Formula	Space group	System	Theory	Result
Nb4Re	I4/m, No. 87	-	DFT (r2SCAN)	DOS within ~0.2 eV of E_F 0.810 states/eV per atom
Cu5GaZn2	I4/mmm, No. 139	+3.6% uniaxial strain along [110]	vdW-DF	DOS within ~0.2 eV of E_F 0.263 states/eV per atom
IrS4Tl4	C2/m, No. 12	-	TASK	DOS within ~0.2 eV of E_F 0.399 states/eV per atom
AuZn5	P-62m, No. 189	-	vdW-DF-cx	DOS within ~0.2 eV of E_F 0.161 states/eV per atom
L12 Pt3Sn	Pm-3m	+1% uniaxial strain along [111]	hybrid DFT (HSE06)	DOS within ~0.2 eV of E_F 0.219 states/eV per atom; average v_F 3.861 10⁵ m/s; energy difference ΔE with respect to the unstrained lattice 1.205 meV/atom; σ (uniaxial, tension positive) 2.379 GPa
InPd2	C2/m, No. 12	-	optB86b-vdW	DOS within ~0.2 eV of E_F 0.298 states/eV per atom
NbNi5	F-43m	-	rev-vdW-DF2	DOS within ~0.2 eV of E_F 0.771 states/eV per atom
Ti2GaC MAX phase	P63/mmc	-2.4% uniaxial strain along [0001]	DFT (r2SCAN)	DOS within ~0.2 eV of E_F 0.329 states/eV per atom; energy difference ΔE with respect to the unstrained lattice 6.709 meV/atom; σ (uniaxial, tension positive) -6.520 GPa